Computed values

With Stillinger-Weber (force field), we obtain for orthorhombic Cd$_{4}$S$_{2}$Se$_{3}$Zn (Imm2, orthorhombic) (remark: without LO-TO splitting) a highest optical phonon frequency at Γ of 415 cm^-1. With PBEsol, we obtain for hexagonal MoPd$_{3}$ (P6$_{3}$/mmc, hexagonal) (remark: without LO-TO splitting) a highest optical phonon frequency at Γ of 236 cm^-1. With PET-MAD-S 1.6 (machine-learned potential), we obtain for rhombohedral Ag$_{2}$Cl$_{6}$MgSn (R3, rhombohedral) (remark: without LO-TO splitting) a highest optical phonon frequency at Γ of 255 cm^-1. Calculations on monoclinic Cl$_{4}$HgPb$_{2}$ (C2/m, monoclinic) with rev-vdW-DF2 (remark: without LO-TO splitting) yield a highest optical phonon frequency at Γ of 183 cm^-1. Calculations on tetragonal GeHf$_{2}$N$_{4}$ (I-42d, tetragonal) with PBEsol (remark: without LO-TO splitting) yield a highest optical phonon frequency at Γ of 777 cm^-1. Calculations on Na2Li2Cd2Se3S (C2) with r2SCAN (remark: without LO-TO splitting) yield a highest optical phonon frequency at Γ of 374 cm^-1. Calculations on Ba2AgSbO6 (I4/m) with r2SCAN (remark: without LO-TO splitting) yield a highest optical phonon frequency at Γ of 679 cm^-1. With MACE-MPA-0 (machine-learned potential), we obtain for tetragonal Fe$_{7}$Ga (I4/mmm, tetragonal) (+1.5% (110) biaxial strain) (remark: without LO-TO splitting) a highest optical phonon frequency at Γ of 251 cm^-1. Calculations on L10 AuCu (P4/mmm) (+1% uniaxial strain along [110]) with rVV10+SOC (remark: without LO-TO splitting) yield a highest optical phonon frequency at Γ of 185 cm^-1. Calculations on 1T-VTe2 (P-3m1) (-4.5% biaxial strain in the (0001) plane) with LDA (remark: without LO-TO splitting) yield a highest optical phonon frequency at Γ of 332 cm^-1. With HSE06, we obtain for tetragonal Mn$_{3}$Nb$_{2}$Sc (P4/mmm, tetragonal) (at 4 GPa) (remark: doubtful: the cells may be in different spin or electronic states, so their differences needn't come from the stated change; without LO-TO splitting) a highest optical phonon frequency at Γ of 243 cm^-1. Calculations on cubic BInTi$_{3}$ (Pm-3m, cubic) with HSE12 (remark: without LO-TO splitting) yield a highest optical phonon frequency at Γ of 711 cm^-1. With PBEsol, we obtain for tetragonal RuTa$_{3}$W$_{2}$ (P4/mmm, tetragonal) (remark: without LO-TO splitting) a highest optical phonon frequency at Γ of 218 cm^-1. Calculations on rhombohedral SeTi$_{3}$ (R-3c, rhombohedral) with PBEsol (remark: without LO-TO splitting) yield a highest optical phonon frequency at Γ of 367 cm^-1. With SevenNet-l3i5 (machine-learned potential), we obtain for triclinic AlO$_{3}$PSe (P1, triclinic) (remark: without LO-TO splitting) a highest optical phonon frequency at Γ of 1033 cm^-1. Calculations on orthorhombic FHOZn (Pnma, orthorhombic) with PBEsol (remark: without LO-TO splitting) yield a highest optical phonon frequency at Γ of 3419 cm^-1. Calculations on Zn2In3GaO8 (R-3m) with PET-OMAD-S (machine-learned potential) (remark: without LO-TO splitting) yield a highest optical phonon frequency at Γ of 603 cm^-1. With r2SCAN+D3(BJ), we obtain for InSbSeTe2 (C2/m) (+1% uniaxial strain along [010]) (remark: without LO-TO splitting) a highest optical phonon frequency at Γ of 184 cm^-1. With PET-OMat-S (machine-learned potential), we obtain for orthorhombic CGe$_{5}$Sn$_{2}$ (Cmm2, orthorhombic) (biaxially strained by +1.6% in the (100) plane, cell otherwise fixed) (remark: without LO-TO splitting) a highest optical phonon frequency at Γ of 442 cm^-1. With PET-OMat-S (machine-learned potential), we obtain for tetragonal CdMg$_{3}$O$_{4}$ (P-4m2, tetragonal) (remark: without LO-TO splitting) a highest optical phonon frequency at Γ of 600 cm^-1. Calculations on Ti2RuZn (P4/mmm) with rev-vdW-DF2 (remark: without LO-TO splitting) yield a highest optical phonon frequency at Γ of 303 cm^-1. Calculations on CaPdF6 (Fm-3m) with PBEsol (remark: without LO-TO splitting) yield a highest optical phonon frequency at Γ of 628 cm^-1. Calculations on monoclinic NiO$_{4}$Pt (P2/m, monoclinic) with rVV10 (remark: without LO-TO splitting) yield a highest optical phonon frequency at Γ of 575 cm^-1. Calculations on cubic AuBa$_{2}$ (Fm-3m, cubic) with PBEsol (remark: without LO-TO splitting) yield a highest optical phonon frequency at Γ of 78 cm^-1.